DFT results

At the r²SCAN level, Sb_Ta substitutional defect in amorphous TaB₂ (mean over sites) (remark: not checked against measurements; a learned potential made the glass; only 2 sites gave a value; sites were chosen for an easy hop of the host's atom) shows an excess activation energy of vacancy-mediated hopping over Ta's own (hop barrier difference less vacancy binding) of -2.03 eV.